We ran r2SCAN+rVV10 on one Al adatom at the A step of Ni(111), the step with a square microfacet (remark: this method missed its lab check on barriers) and found that its hop barrier on the terrace at the top of the step is 0.066 eV, its barrier to adatom hopping along the ascending step edge, on the lower terrace side is 0.391 eV, its hopping barrier for interlayer transport down the step, measured from the upper-edge site is 0.462 eV, its ESB for a descending hop (descent transition state relative to terrace transition state) is 0.488 eV, its descent saddle-point energy for the exchange mechanism, relative to the upper-edge adsorption site is 0.427 eV and its ΔE_ES for the exchange mechanism, E_TS(descent) − E_TS(terrace) is 0.453 eV.
We ran PBEsol on a single Mg adatom at a close-packed step of Ag(100) (remark: the same calculation in r2SCAN+rVV10 missed its lab check on barriers) and found that its hop barrier on the terrace at the top of the step is 0.393 eV, its barrier to adatom hopping along the ascending step edge, on the lower terrace side is 0.276 eV, its hopping barrier for interlayer transport down the step, measured from the upper-edge site is 0.585 eV, its ESB for a descending hop (descent transition state relative to terrace transition state) is 0.302 eV, its descent saddle-point energy for the exchange mechanism, relative to the upper-edge adsorption site is 0.431 eV and its ΔE_ES for the exchange mechanism, E_TS(descent) − E_TS(terrace) is 0.148 eV.
When one Ti adatom at the A step of Ir(111), the step with a square microfacet is calculated with RPBE (remark: the same calculation in r2SCAN+rVV10 missed its lab check on barriers), the hop barrier on the terrace at the top of the step is 0.393 eV, the barrier to adatom hopping along the ascending step edge, on the lower terrace side is 0.690 eV, the hopping barrier for interlayer transport down the step, measured from the upper-edge site is 0.693 eV, the ESB for a descending hop (descent transition state relative to terrace transition state) is 0.437 eV, the descent saddle-point energy for the exchange mechanism, relative to the upper-edge adsorption site is 0.762 eV and the ΔE_ES for the exchange mechanism, E_TS(descent) − E_TS(terrace) is 0.506 eV.
We ran RPBE on a single Ag adatom at a close-packed step of Ta(110) (remark: the same calculation in r2SCAN+rVV10 missed its lab check on barriers) and found that its hop barrier on the terrace at the top of the step is 0.246 eV, its barrier to adatom hopping along the ascending step edge, on the lower terrace side is 0.235 eV, its hopping barrier for interlayer transport down the step, measured from the upper-edge site is 0.364 eV and its ESB for a descending hop (descent transition state relative to terrace transition state) is 0.284 eV.